Simulation summary

| Compound | Space group | Functional | Remark | Excess enthalpy over a mechanical mixture of R3m CoPd2Ni and R3m PtPd2Ni [meV atom⁻¹] |
|---|---|---|---|---|
| CoPtPd4Ni2 | R3m | EAM (force field) | doubtful: the cell and its end members may not have kept one structure | -3.920 |